Computed values

triclinic C10H15Cl2N3Zn in P-1, #2 was studied in r2SCAN+rVV10, where its distance between the nearest nitrogen and hydrogen atoms equals 1.02 Å, its distance between the nearest hydrogen and carbon atoms equals 1.08 Å, its distance between the nearest nitrogen and carbon atoms equals 1.27 Å, its distance between the nearest nitrogen and zinc atoms equals 2.09 Å and its distance between the nearest zinc and chlorine atoms equals 2.27 Å.
Within r2SCAN, Sr3Cu8Zn3 in Immm is found to have a Cu–Cu nearest-neighbor distance of 2.47 Å, a distance between the nearest copper and zinc atoms of 2.47 Å and a distance between the nearest strontium and copper atoms of 2.93 Å.